First-principles data

r2SCAN gives trigonal CaSc2Te3 (P-3m1) (lattice parameters set to CaY2Te3 values) a N(E) within ~0.2 eV of EF of 0.508 states/eV per atom, a Drude plasma energy ħω_p averaged over directions of 2.546 eV, an unscreened plasma energy in the basal plane of 3.048 eV, a Drude plasma energy ħω_p along the c axis of 0.933 eV, a ⟨ρλ⟩ (orientational average) of 31.65 10⁻¹⁶ Ω m² and a ρλ figure of merit for basal-plane transport of 22.04 10⁻¹⁶ Ω m².

r2SCAN gives orthorhombic InGaNAs (Pmc2_1) an atomic volume of 18.7 Å^3/atom.

SevenNet-l3i5 (machine-learned potential) predicts that Cu5ZnAl2 (Cmmm) (remark: doubtful: it relaxed to a cell whose proportions differ from the given one's by over 8%) has a bulk modulus K of 125 GPa.

GFN1-xTB (tight binding) gives AlGa2PAs2 (I-4m2) (+1% uniaxial strain along [100]) a ΔE vs. the undeformed cell of 0.595 meV/atom and a uniaxial stress (+ tensile, − compressive) of 0.830 GPa.

revTPSS gives monoclinic ordered SrSn2Te2.5S0.5 (C2/m) a CBM effective mass of 0.16 m_0.

HSE06 predicts that Sc2ZrN3 (P-3m1) (remark: doubtful: it includes the strain energy of another functional's geometry) has a formation energy per atom of -2.04 eV per atom.

LDA gives rhombohedral LaLiSTe (R-3m) (biaxial ε∥ = +0.75%, (10-10) plane) a calculated electronic band gap of 1.98 eV.

PBEsol predicts that orthorhombic ordered EuFe2As0.5P1.5 (Amm2) has a magnetization M of 1.37 μB per atom.